Simulation summary

Q: What does r²SCAN shifted to the HSE06 gap give for dithorium oxide phosphate (Cmce)?
A: The refractive index na at 589 nm is 1.64, the real part of the refractive index for E ∥ b at 589 nm is 1.72 and the refractive index at 589 nm for light polarized along c is 1.69.

Q: What does r²SCAN+rVV10 shifted to the HSE06 gap give for TcH2Br6 (C2/c)?
A: The index of refraction at 589 nm along a principal axis tilted 25° from a is 2.25, the refractive index at 589 nm in a direction 7° from the b axis is 2.32 and the refractive index at 18° from [001] at a wavelength of 589 nm is 2.43.

Task: estimate the r²SCAN+U shifted to the HSE06 gap result for V4O3F5 (Cm).
Answer: principal refractive index at 589 nm (axis nearly normal to the ab plane) 0.54, real part of the refractive index for E ∥ b at 589 nm 1.70 and index of refraction at 589 nm along a principal axis tilted 10° from a 2.67

Task: estimate the r²SCAN+rVV10 shifted to the HSE06 gap result for Ag4Br2ClI (I-42m).
Answer: no(589 nm) 2.10 and refractive index at 589 nm for light polarized along c 2.13

Task: estimate the r²SCAN+rVV10 shifted to the HSE06 gap result for Cs2LiScSb2 (Ibam).
Answer: refractive index na at 589 nm 3.18, real part of the refractive index for E ∥ b at 589 nm 2.94 and refractive index at 589 nm for light polarized along c 3.32

Q: What does r²SCAN+U shifted to the HSE06 gap give for CeCoF6Rb (Imma)?
A: The refractive index na at 589 nm is 1.49, the real part of the refractive index for E ∥ b at 589 nm is 1.49 and the refractive index at 589 nm for light polarized along c is 1.48.

Q: What does r²SCAN shifted to the HSE06 gap give for CuAl3Se5 (P1)?
A: The refractive index at 48° from [001] at a wavelength of 589 nm is 2.55, the index of refraction at 589 nm along a principal axis tilted 16° from a is 2.57 and the refractive index at 52° from [001] at a wavelength of 589 nm is 2.59.

Q: What does r²SCAN+rVV10 shifted to the HSE06 gap give for C12H19NO4 (P2_1)?
A: The refractive index at 35° from [001] at a wavelength of 589 nm is 1.59, the real part of the refractive index for E ∥ b at 589 nm is 1.72 and the index of refraction at 589 nm along a principal axis tilted 47° from a is 1.74.

Task: estimate the r²SCAN+rVV10 shifted to the HSE06 gap result for C4H26B14N4O26 (P-1).
Answer: refractive index at 589 nm in a direction 37° from the b axis 1.50, refractive index at 43° from [001] at a wavelength of 589 nm 1.54 and index of refraction at 589 nm along a principal axis tilted 28° from a 1.56

Q: What does r²SCAN+rVV10 shifted to the HSE06 gap give for Ga2Se2SrTe2 (Cccm)?
A: The refractive index na at 589 nm is 3.08, the real part of the refractive index for E ∥ b at 589 nm is 2.57 and the refractive index at 589 nm for light polarized along c is 3.02.

Task: estimate the r²SCAN shifted to the HSE06 gap + SOC result for BiCdNpO6 (P-31c).
Answer: no(589 nm) 2.62 and refractive index at 589 nm for light polarized along c 2.56

Task: estimate the r²SCAN+rVV10 shifted to the HSE06 gap result for Cs2NaSb2Y (Ibam).
Answer: refractive index na at 589 nm 2.94, real part of the refractive index for E ∥ b at 589 nm 2.95 and refractive index at 589 nm for light polarized along c 3.64

Q: What does r²SCAN+rVV10 shifted to the HSE06 gap give for Br9Os2Rb3 (P6_3/mmc)?
A: The no(589 nm) is 1.89 and the refractive index at 589 nm for light polarized along c is 2.03.

Task: estimate the r²SCAN+rVV10 shifted to the HSE06 gap result for C15H15IN2O4 (Cc).
Answer: real part of the refractive index for E ∥ b at 589 nm 1.69, refractive index at 5° from [001] at a wavelength of 589 nm 1.90 and refractive index at 589 nm for light polarized almost perpendicular to the bc plane 2.27

Q: What does r²SCAN shifted to the HSE06 gap give for Ca3Na3O8Re (R-3m)?
A: The no(589 nm) is 2.09 and the refractive index at 589 nm for light polarized along c is 2.01.

Q: What does r²SCAN+U+rVV10 shifted to the HSE06 gap give for Br5ClCs2V (Fmm2)?
A: The refractive index na at 589 nm is 2.67, the real part of the refractive index for E ∥ b at 589 nm is 2.64 and the refractive index at 589 nm for light polarized along c is 2.41.

Task: estimate the r²SCAN shifted to the HSE06 gap result for KPuO(AsO4) (C2/c).
Answer: refractive index n at 589 nm for polarisation normal to (100) 1.74, real part of the refractive index for E ∥ b at 589 nm 1.79 and refractive index at 589 nm for light polarized along c 2.15

Task: estimate the r²SCAN+rVV10 shifted to the HSE06 gap result for C2H6CdCl2N10 (P21/c).
Answer: index of refraction at 589 nm along a principal axis tilted 27° from a 1.59, real part of the refractive index for E ∥ b at 589 nm 1.84 and refractive index at 47° from [001] at a wavelength of 589 nm 1.85

Q: What does r²SCAN+U shifted to the HSE06 gap give for FrNiO8Se2 (P-1)?
A: The refractive index at 589 nm in a direction 53° from the b axis is 1.83, the refractive index at 46° from [001] at a wavelength of 589 nm is 2.21 and the index of refraction at 589 nm along a principal axis tilted 23° from a is 2.26.

Q: What does r²SCAN+rVV10 shifted to the HSE06 gap give for CaMgRb2Sb2 (P-4m2)?
A: The no(589 nm) is 3.10 and the refractive index at 589 nm for light polarized along c is 3.04.

Task: estimate the r²SCAN+rVV10 shifted to the HSE06 gap result for AgLaS2SrTe (Cmcm).
Answer: refractive index na at 589 nm 2.73, real part of the refractive index for E ∥ b at 589 nm 2.67 and refractive index at 589 nm for light polarized along c 2.68

Task: estimate the r²SCAN shifted to the HSE06 gap result for CaH8Li2Ni (P-3m1).
Answer: no(589 nm) 2.21 and refractive index at 589 nm for light polarized along c 2.20

Task: estimate the r²SCAN+U shifted to the HSE06 gap result for Cd2Ni2O6Pb (C2/m).
Answer: principal refractive index at 589 nm (axis nearly normal to the ab plane) 2.31, real part of the refractive index for E ∥ b at 589 nm 2.37 and index of refraction at 589 nm along a principal axis tilted 10° from a 2.38

Q: What does r²SCAN shifted to the HSE06 gap give for calcium metavanadate (Pmn2_1)?
A: The refractive index na at 589 nm is 2.08, the real part of the refractive index for E ∥ b at 589 nm is 2.24 and the refractive index at 589 nm for light polarized along c is 2.02.